Q: What does mBEEF give for the (111) face of Nb-Rh compound NbRh$_{3}$ (Pm-3m, cubic) (d$_{slab}$ = 6.7 Å)?
A: The density of states within about 0.2 eV of the Fermi level is 0.978 states/eV per atom.

Task: estimate the HSE06@PBE result for Al$_{2}$Ge$_{2}$O$_{7}$(001) surface (C2/c, monoclinic) (d$_{slab}$ = 9.1 Å).
Answer: calculated smallest direct gap 5.424 eV